Computed values

[r²SCAN] V9CN8 (P-6m2): incompressibility = 350 GPa
[r²SCAN] PtMnSb (F-43m): incompressibility = 118 GPa
[r²SCAN] Ti3O4 (Pnma): incompressibility = 267 GPa
[r²SCAN] Y4ZrRuRhN (I4mm): incompressibility = 103 GPa
[GGA-PBEsol] AlSr2LiSi2 (Ibam): incompressibility = 45 GPa
[r²SCAN] BaZn2As2O8 (R-3): incompressibility = 67 GPa
[r²SCAN] PbAg3Ge4P6 (Fmm2): incompressibility = 71 GPa
[GGA-PBEsol] La6Al14Sn18Ge2Sb19 (P-3m1): incompressibility = 50 GPa
[r2SCAN+rVV10] Cd2GaAsS2 (Pmn21): incompressibility = 66 GPa
[r²SCAN] MgSi2B2O8 (Pnma): incompressibility = 117 GPa
[r2SCAN+U] alpha-VNaO2: incompressibility = 127 GPa
[r²SCAN] V2B2C (R-3m): incompressibility = 264 GPa
[r2SCAN+rVV10] Au3Sn5P6 (I-43m): incompressibility = 73 GPa
[r2SCAN+rVV10] Bi5Y6Te7 (Pmm2): incompressibility = 63 GPa
[r²SCAN] AlZnP2N5 (Cm): incompressibility = 161 GPa
[r²SCAN] Hf2Ta6MoSn3 (Cccm): incompressibility = 173 GPa